crystal & system & functional & remark & harmonic vibrational wavenumber ν̃ [cm^-1] & harmonic vibrational frequency upon H-to-D isotopic substitution [cm^-1] \\
\hline
(101)-oriented alpha-cristobalite SiO$_2$ with 4.9 Q3 Si-OH surface sites per nm² & band of the Si-O stretch of OH bonded to Si (one mode per cell) at the reacting site after the step O-H* + InMe3 → O-InMe2* + CH4, 1.6 nm² cell & r2SCAN+rVV10 & such values missed their lab check in r2SCAN+rVV10; the product may have lower forms & 926 & 928 \\